According to DFT (r2SCAN), Al$_{2}$Ga$_{2}$SbAs$_{3}$ (#25) (+0.75% (001) biaxial strain) has a strain energy of 0.944 meV/atom and an average in-plane stress (tensile positive) of 0.820 GPa.
At the hybrid DFT (HSE06) level, ordered Sn$_{0.5}$Ge$_{3.5}$C (#119) (-1% (100) biaxial strain) (remark: doubtful: the cells may differ in a second way, such as a distortion that only some of them made, so their differences needn't come from the stated change) shows a strain energy of -0.978 meV/atom and an average in-plane stress (tensile positive) of -0.390 GPa.
At the DFT (PBEsol) level, zinc hexafluorotitanate (ZnTiF$_{6}$) (#225) (+1.5% (001) biaxial strain) shows a strain energy of 4.046 meV/atom and an average in-plane stress (tensile positive) of 2.800 GPa.
At the SCAN+rVV10 level, Sn2SeS3 (R-3m) (+2.4% biaxial strain in the (0001) plane) shows a strain energy of 8.424 meV/atom and an average in-plane stress (tensile positive) of 2.263 GPa.
According to GFN1-xTB (tight binding), In5PAs4 (I-4m2) (+2.4% biaxial strain in the (001) plane, other dimensions held) has a strain energy of 11.03 meV/atom and an average in-plane stress (tensile positive) of 2.512 GPa.
According to PET-OMat-S+D3(BJ) (machine-learned potential), CdGa$_{4}$Bi$_{4}$Te (#160) (+1.5% (11$\bar{2}$0) biaxial strain) has a strain energy of 3.495 meV/atom and an average in-plane stress (tensile positive) of 1.112 GPa.
At the DFT (r2SCAN) level, ScInN2 (P4/nmm) (-1.5% biaxial strain in the (001) plane) shows a strain energy of 6.653 meV/atom and an average in-plane stress (tensile positive) of -5.826 GPa.
At the PET-OMAD-S (machine-learned potential) level, Ag$_{2}$CuSbTe$_{4}$ (#121) (uniaxial strain ε = -1% along [100]) shows a strain energy of 0.180 meV/atom and a σ (uniaxial, tension positive) of -0.179 GPa.
According to SevenNet-0 (machine-learned potential), Hf$_{3}$Ge$_{3}$N$_{8}$ (#166) (-3% (11$\bar{2}$0) biaxial strain) has a strain energy of 23.37 meV/atom and an average in-plane stress (tensile positive) of -10.39 GPa.
According to DFT (PBEsol), AlGa3P4 (P3m1) (+5.4% shear strain between [0001] and [1-100]) has a strain energy of 7.358 meV/atom and a shear stress of 2.151 GPa.
At the DFT (PBEsol) level, Zn$_{3}$S$_{2}$Te (#156) (-1% (0001) biaxial strain) shows a strain energy of 2.371 meV/atom and an average in-plane stress (tensile positive) of -1.356 GPa.
At the r2SCAN+SOC level, CZTS (Cu$_{2}$ZnSnS$_{4}$) (#82) (+1.2% (001) biaxial strain) shows a strain energy of 1.504 meV/atom and an average in-plane stress (tensile positive) of 1.004 GPa.
According to DFT (r2SCAN), GaAl2N3 (P4/nmm) (+1.2% biaxial strain in the (110) plane) has a strain energy of 3.276 meV/atom and an average in-plane stress (tensile positive) of 5.029 GPa.
According to PBEsol+D3(BJ), MgTe (R3m) (+1% biaxial strain in the (0001) plane) has a strain energy of 1.189 meV/atom and an average in-plane stress (tensile positive) of 0.598 GPa.
At the BKS (force field) level, coesite (SiO2) (C2/c) (-1.2% biaxial strain in the (100) plane) shows a strain energy of 2.343 meV/atom and an average in-plane stress (tensile positive) of -2.713 GPa.
At the MACE-MPA-0 (machine-learned potential) level, CsK$_{2}$TlCl$_{4}$ (#10) (+0.8% (001) biaxial strain) shows a strain energy of 0.383 meV/atom and an average in-plane stress (tensile positive) of 0.214 GPa.
At the SevenNet-0 (machine-learned potential) level, Ti2W (I4/mmm) (+1.5% biaxial strain in the (001) plane) shows a strain energy of 3.880 meV/atom and an average in-plane stress (tensile positive) of 2.534 GPa.
According to PET-OMAD-S (machine-learned potential), FeNi$_{3}$Al$_{4}$ (#123) (+2.4% (100) biaxial strain) has a strain energy of 6.560 meV/atom and an average in-plane stress (tensile positive) of 3.784 GPa.
At the PET-OMat-S (machine-learned potential) level, AlB$_{2}$N$_{3}$ (#119) (+0.5% (001) biaxial strain) shows a strain energy of 0.690 meV/atom and an average in-plane stress (tensile positive) of 2.973 GPa.
At the DFT (PBEsol) level, InVO4 (Cmcm) (+0.75% biaxial strain in the (100) plane) shows a strain energy of 0.527 meV/atom and an average in-plane stress (tensile positive) of 0.828 GPa.
According to DFT (PBEsol), Ba$_{2}$Ag$_{2}$S$_{2}$Se (#12) (+1.5% (001) biaxial strain) has a strain energy of 3.685 meV/atom and an average in-plane stress (tensile positive) of 1.415 GPa.
At the r2SCAN+rVV10 level, Hg$_{4}$CdSeTe$_{4}$ (#160) (sheared by +1.2% between the [11$\bar{2}$0] and [0001] axes) shows a strain energy of 0.162 meV/atom and a shear stress of 0.130 GPa.
At the DFT (PBEsol) level, BeZn$_{3}$Te$_{4}$ (#115) (-1.2% (100) biaxial strain) shows a strain energy of 2.507 meV/atom and an average in-plane stress (tensile positive) of -1.279 GPa.
According to DFT (r2SCAN), CsRbTeF$_{6}$ (#143) (-1% (0001) biaxial strain) has a strain energy of 0.494 meV/atom and an average in-plane stress (tensile positive) of -0.424 GPa.
According to DFT (PBEsol), Ga2SeTe2 (Cc) (-1% biaxial strain in the (010) plane) has a strain energy of 1.103 meV/atom and an average in-plane stress (tensile positive) of -0.623 GPa.
At the hybrid DFT (HSE06) level, Ga$_{5}$PAsSb$_{3}$ (#160) (+0.8% (10$\bar{1}$0) biaxial strain) shows a strain energy of 1.366 meV/atom and an average in-plane stress (tensile positive) of 1.036 GPa.
According to DFT (r2SCAN), NaGeO6I (P312) (-3% biaxial strain in the (0001) plane) has a strain energy of 24.98 meV/atom and an average in-plane stress (tensile positive) of -11.04 GPa.
According to DFT (LDA), Mg$_{2}$Zn$_{3}$S$_{4}$Te (#160) (+0.75% (0001) biaxial strain) has a strain energy of 0.926 meV/atom and an average in-plane stress (tensile positive) of 0.887 GPa.
At the PET-OMAD-S+D3(BJ) (machine-learned potential) level, chalcopyrite magnesium silicon arsenide ((100) biaxial strain, ε$_{∥}$ = +1.6%, ε$_{⊥}$ = 0) shows a strain energy of 4.846 meV/atom and an average in-plane stress (tensile positive) of 2.068 GPa.
According to PET-MAD-S 1.6 (machine-learned potential), SrY$_{2}$F$_{8}$ (#12) (uniaxial strain ε = -0.5% along [001]) has a strain energy of 0.145 meV/atom and a σ (uniaxial, tension positive) of -0.710 GPa.
At the vdW-DF-C09 level, Ba$_{2}$ZrPbO$_{6}$ (#225) (uniaxial strain ε = +0.5% along [111]) shows a strain energy of 0.219 meV/atom and a σ (uniaxial, tension positive) of 0.910 GPa.
According to PBEsol+D3, ordered MgSe$_{0.2}$Te$_{0.8}$ (#119) (-2% (001) biaxial strain) has a strain energy of 2.941 meV/atom and an average in-plane stress (tensile positive) of -0.752 GPa.